Calculated properties

| Formula | Space group | Case | Functional | Remark | Result |
|---|---|---|---|---|---|
| LaPdZnGa2 | I-4m2 | - | PET-OMat-S (machine-learned potential) | without LO-TO splitting | highest optical phonon frequency at Γ 202 cm^-1 |
| Be2Si2N3Sb | C2 | - | PBEsol | - | formation energy -0.62 eV per atom |
| InSbSe3 | Cmc21 | +3% axial strain along [100] at fixed cross-section | MACE-MPA-0+D3(BJ) (machine-learned potential) | without LO-TO splitting | highest optical phonon frequency at Γ 203 cm^-1 |
| Zn3CdSb4P4 | P1 | - | r2SCAN+SOC | - | mixing energy relative to CdSbP and ZnSbP in the C2 structure 6.459 meV/atom |
| Al4NP3 | Amm2 | - | PET-MAD-S 1.6 (machine-learned potential) | - | Hill-averaged shear modulus G_H 56.31 GPa; Young's modulus E in the Hill approximation 141.1 GPa; Poisson's ratio ν_H in the Hill approximation 0.253; Vickers hardness predicted by an empirical model 8.503 GPa; v_L (polycrystal) 8.200 km s⁻¹; S-wave velocity of the polycrystalline material 4.716 km s⁻¹ |
| cobalt indium nitride (Co3InN) | Pm-3m | - | MACE-MPA-0 (machine-learned potential) | - | lowest zone-centre optic mode frequency (negative when imaginary) 104.0 cm^-1 |
| Ti3Mo | Amm2 | - | SCAN | doubtful: it includes the strain energy of another functional's geometry | formation energy -0.02 eV per atom |
| Mg2Zn2S3Se | P3m1 | - | HSE06 | - | computed min. direct gap 3.274 eV |
| Nb3In intermetallic | Cmmm | - | rev-vdW-DF2 | doubtful | Fermi-surface average of v_F 4.356 10⁵ m/s |
| HgZn4SSe4 | R3m | biaxially strained by -0.5% in the (10-10) plane | Stillinger-Weber (force field) | - | total energy per atom referenced to zero strain 0.386 meV/atom; avg. in-plane stress (+ = tension) -0.537 GPa |
| calcium strontium fluoride (CaSrF2) | R-3m | - | r2SCAN+rVV10 | - | formation energy -3.02 eV per atom |
| BaMg3La2 intermetallic | P4/mmm | [110] axis strained uniaxially by -1.5% | r2SCAN | without LO-TO splitting | highest optical phonon frequency at Γ 205 cm^-1 |
| scandium titanium nitride (Sc2TiN2) | Immm | same cell size and shape as Sc2ZrN2 | r2SCAN | - | density of states N(E) averaged over approximately E_F ± 0.2 eV 0.612 states/eV per atom; ħω_p (directional average) 3.691 eV; directionally averaged resistivity–mean free path product 13.49 10⁻¹⁶ Ω m² |
| In4Bi3SbS4 | P1 | - | rVV10 | doubtful | harmonic average of the effective mass of holes over crystal directions 0.242 m₀ |
| yttrium gallium aluminum nitride (Y2Ga2AlN5) | R-3m | same cell size and shape as Y2Sc2AlN5 | RS-DDH | - | computed band gap E_g 1.89 eV |
| antiperovskite Ca3SnO | - | [111] axis strained uniaxially by -3% | rev-vdW-DF2 | - | total energy per atom referenced to zero strain 7.915 meV/atom; uniaxial stress (+ tensile, − compressive) -3.826 GPa |
| WAg2Cu intermetallic | Pmmm | - | r2SCAN | - | formation energy 0.64 eV per atom |
| Hg3SSe2 | P3m1 | same cell size and shape as Cd3SSe2 | r2SCAN | - | computed band gap E_g 0.00 eV |
| Si2S3Se | P1 | - | optB88-vdW | - | mean atomic volume 24.8 Å³/atom |
| Sc6N3S2O | C2/m | - | SevenNet-l3i5 (machine-learned potential) | - | lowest zone-centre optic mode frequency (negative when imaginary) 109.8 cm^-1 |
| Pb2CdSnTe4 | R3m | +2% uniaxial strain along [0001], other dimensions held | r2SCAN | - | computed min. direct gap 1.001 eV |
| scandium tin oxide (Sc2SnO) | R-3m | - | MS-PBEl | - | formation energy -1.68 eV per atom |
| LaZr2Ir2 intermetallic | I4/mmm | at 1 gigapascals | r2SCAN | - | lattice parameter a 4.555 angstrom; lattice parameter c 10.93 angstrom; ρ_calc 10.34 g/cm³; mean distance to the closest neighbouring atom 2.813 angstrom; min. Zr–1NN distance 2.688 angstrom; distance from zirconium to the furthest atom in its first coordination sphere 2.688 angstrom |
| GaNbO4 | Pnc2 | - | PBEsol | - | formation energy -2.37 eV per atom |